Computed values

1. Ge3La2Mg6 in P-62m, (10-10) surface, 14.2 Å thick film: GGA-PBEsol calculated band gap 0.0 eV
2. AlF5Tl2 in I4mm: DD-r2SCANH calculated band gap 7.4 eV
3. AlB2-type gadolinium diboride, (11-20) surface, 4.9 Å thick film: HSE calculated band gap 0.0 eV
4. NbTiV in P4/nmm, (110) surface, 6.7 Å thick film: HSE calculated band gap 0.0 eV
5. AlMg2Rh2 in P4/mbm: GGA-PBEsol calculated band gap 0.0 eV
6. AsGaIn4P4 in Imm2, (100) surface, 8.2 Å thick film: HSEsol calculated band gap 1.8 eV
7. BiCsMg in P4/nmm, (100) surface, 7.5 Å thick film: HSE calculated band gap 0.9 eV
8. Al2Cu2STe3 in C2: HSE calculated band gap 2.1 eV
9. PtTa in Pmma, (001) surface, 19.9 Å thick film: HSE calculated band gap 0.0 eV [experiment: bulk PtTa (phase not stated): band gap = 0 eV (a metal, no gap)]
10. Fe2Rh8Zn2SnPb3 in I4/mmm: BEEF-vdW calculated band gap 0.0 eV
11. Pt3Se10Zr2 in C2/m, 2D form, N = 2 layers: r2SCAN+D3(BJ) calculated band gap 0.8 eV
12. Sn5SiN8 in Pm: TASK calculated band gap 1.7 eV
13. AlAs2Ga3InP3 in C222: M06-2X calculated band gap 4.1 eV
14. AsGaIn2P2 in Cm, (010) surface, 8.2 Å thick film: r2SCAN+D3(BJ)-ATM calculated band gap 1.5 eV
15. BaAl2Ti2O8 in P-3, (10-11) surface, 12.3 Å film: HSE calculated band gap 5.8 eV
16. Pd6AuIn8 in R-3, (11-20) surface, 7.8 Å film: r²SCAN calculated band gap 0.0 eV